Formula & Case & Theory & Remark & Result \\
\hline
Pca2_1 ZrO2 (001) slab in vacuum (6 cation layers) & polar c axis, 1 NH3 adsorbed on each surface per 27 Å² cell, surfaces labeled by the as-cut polarization & LDA on r2SCAN+rVV10 geometries & not checked against measurements; the film left that phase as it relaxed, and what it became depends on the search & slab energy in excess of the bulk crystal and free NH3 at 0 K, divided by the total area of both surfaces 0.666 J/m²; ΔE vs. bulk m-phase (P21/c) and free NH3 at 0 K 225.0 meV per cation \\
Cu in hcp Ru at the symmetric tilt grain boundary with boundary plane (10-12) and rotation axis [1-210] & areal solute density 1/0.69 nm⁻² & PBEsol & the same calculation in r2SCAN missed its lab check & segregation energy at the most stable site, relative to a substitutional site in bulk Ru (negative = favorable segregation) -0.60 eV \\
gas-phase dissociation BCl3(NMe3) → BCl2(NMe3) + Cl & - & PBE0-D3(BJ)//ωB97X-D3(BJ) & not checked against measurements & bond dissociation energy at 0 K 4.84 eV \\
gaseous Ag(N2) & name: (dinitrogen)silver & binary-encounter-Bethe (BEB) theory on Hartree-Fock orbitals with an ωB97M-V threshold & not checked against measurements; Hartree-Fock's electronic state may differ from DFT's & peak value of the total electron ionisation cross-section Q_ion 7.83 Å²; peak position of the electron-impact ionization cross section 83 eV \\